Simulation summary

## In$_{2}$Sb$_{2}$Te$_{5}$Se, nanosheet
HSE06 results
remark: doubtful
IP: 5.19 eV